Calculated properties

According to DFT-PBEsol, a neutral aluminum-on-lanthanum antisite in AlY2LaC (space group P4/mmm, no. 123) (40-atom cell, μ_i = μ_i(pure element)) has a formation energy E_f of 0.99 eV.

At the r2SCAN+D3(BJ)+SOC level, a neutral Zn vacancy (site 2 of 2) in Cd3Zn4Se7 (space group R3) (42-atom cell, from the pure elements) (remark: doubtful: it includes the strain energy of another functional's geometry) shows a formation energy E_f of 3.69 eV.

According to r2SCAN+rVV10, a neutral Ba vacancy (site 2 of 2) in Ba3Ti2MnO9 (space group P-3m1) (30-atom cell, from the pure elements) (remark: doubtful: it includes the strain energy of another functional's geometry) has a formation energy E_f of 9.91 eV.

According to hybrid DFT (HSE06), a neutral lanthanum interstitial in Ga2Rh4La3 (space group C2/m, no. 12) (27-atom cell, μ_i = μ_i(pure element)) (remark: doubtful: it includes the strain energy of another functional's geometry) has a formation energy E_f of 2.10 eV.

According to DFT (LDA), a neutral scandium vacancy defect (site 2 of 3) in scandium sesquiselenide (space group R-3, no. 148) (Sc-rich limit, 40-atom supercell) (remark: doubtful: it includes the strain energy of another functional's geometry) has a formation energy E_f of 7.23 eV.

At the PET-OMAD-S (machine-learned potential) level, a neutral Si vacancy in ScZrSi (space group P4/nmm) (24-atom cell, from the pure elements) shows a formation energy E_f of 3.18 eV.

At the hybrid DFT (HSE06) level, a neutral nickel vacancy defect (next to 3 Ni and 3 Si) in Ni4Sr2GeSi (space group P-3m1, no. 164) (32-atom cell, μ_i = μ_i(pure element)) (remark: doubtful: it includes the strain energy of another functional's geometry) shows a formation energy E_f of 1.07 eV.

At the r2SCAN+SOC level, a neutral titanium-on-zirconium antisite in Nb2TiZrN4 (space group P3m1, no. 156) (32-atom cell, μ_i = μ_i(pure element)) (remark: doubtful: it includes the strain energy of another functional's geometry) shows a formation energy E_f of -0.05 eV.

At the r2SCAN+SOC level, a neutral zinc vacancy defect in ZnLa4Mg3 (space group P4/mmm, no. 123) (32-atom cell, μ_i = μ_i(pure element)) (remark: doubtful: it includes the strain energy of another functional's geometry) shows a formation energy E_f of 1.26 eV.

According to OFR2, a neutral tellurium vacancy defect in Ag3Te (space group Pm-3m, no. 221) (Ag-rich limit, 32-atom supercell) (remark: doubtful: it includes the strain energy of another functional's geometry) has a formation energy E_f of 1.48 eV.

According to r2SCAN+SOC, a neutral arsenic vacancy defect in YAsTe (space group P4/nmm, no. 129) (48-atom cell, μ_i = μ_i(pure element)) (remark: doubtful: it includes the strain energy of another functional's geometry) has a formation energy E_f of 1.01 eV.

At the rev-vdW-DF2 level, a neutral arsenic-on-scandium antisite (next to 3 As and 3 S) in Sc6SbAs3S2 (space group P-1, no. 2) (36-atom cell, μ_i = μ_i(pure element)) (remark: doubtful: it includes the strain energy of another functional's geometry) shows a formation energy E_f of 4.07 eV.

According to DFT (r2SCAN), a neutral tantalum vacancy defect (site 4 of 4) in RuTa15 (space group Pm-3m, no. 221) (Ru-rich limit, 32-atom supercell) has a formation energy E_f of 3.21 eV.

At the hybrid DFT (HSE06) level, a neutral gallium vacancy defect (site 1 of 3) in Ga3Ba4Ge (space group Pmm2, no. 25) (32-atom cell, μ_i = μ_i(pure element)) (remark: doubtful: it includes the strain energy of another functional's geometry) shows a formation energy E_f of 1.13 eV.

According to DFT (r2SCAN), a neutral V-on-Ta antisite (site 2 of 2) in Ta4VN5 (space group P-6m2) (40-atom cell, from the pure elements) has a formation energy E_f of 0.14 eV.

At the DFT-PBEsol level, a neutral aluminum vacancy defect in AlCu2Ti3 (space group P4/mmm, no. 123) (24-atom cell, μ_i = μ_i(pure element)) shows a formation energy E_f of 3.35 eV.

According to r2SCAN+SOC, a neutral tellurium interstitial in Zn5Hg2Te7 (space group I-4m2, no. 119) (28-atom cell, μ_i = μ_i(pure element)) (remark: doubtful: it includes the strain energy of another functional's geometry) has a formation energy E_f of 1.49 eV.

At the PET-MAD-S 1.6 (machine-learned potential) level, a neutral tin vacancy defect (site 1 of 3) in SnSi3 (space group P3m1, no. 156) (Si-rich limit, 36-atom supercell) shows a formation energy E_f of 3.37 eV.

According to DFT-PBEsol, a neutral molybdenum vacancy defect (next to 8 Ge and 2 Si) in Mo2SiGe3 (space group Cm, no. 8) (36-atom cell, μ_i = μ_i(pure element)) has a formation energy E_f of 2.65 eV.

According to hybrid DFT (HSE06), a neutral gold-on-ruthenium antisite in Zn2AuRu (space group P4/mmm, no. 123) (32-atom cell, μ_i = μ_i(pure element)) (remark: doubtful: it includes the strain energy of another functional's geometry) has a formation energy E_f of -0.19 eV.

At the hybrid DFT (HSE06) level, a neutral As-on-Al antisite (site 2 of 4) in Al3P2As (space group P-4m2) (48-atom cell, from the pure elements) (remark: doubtful: it includes the strain energy of another functional's geometry) shows a formation energy E_f of 3.15 eV.

According to DFT (r2SCAN), a neutral sulfur vacancy defect (site 3 of 7) in Zn7MgS7Te (space group P1, no. 1) (32-atom cell, μ_i = μ_i(pure element)) has a formation energy E_f of 3.98 eV.

According to DFT (r2SCAN), a neutral tungsten vacancy defect (site 1 of 4) in W4Ta2CN5 (space group P3m1, no. 156) (48-atom cell, μ_i = μ_i(pure element)) has a formation energy E_f of 0.93 eV.

At the DFT-PBEsol level, a neutral oxygen interstitial in AlGa2In3Sb6 (space group P2, no. 3) (24-atom cell, μ_i = μ_i(pure element)) shows a formation energy E_f of -2.13 eV.